Simulation summary

CoAl₆Ge₂ (P31m, #157), neutral vacant Ge site, 27-site supercell by r2SCAN -> density of states N(E) averaged over approximately EF ± 0.4 eV 0.305 states/eV per atom
AgBF5 (P4/n), O substituting for F (2-fold site), 2.5% O by HSE12s -> density of states N(E) averaged over approximately EF ± 0.4 eV 0.167 states/eV per atom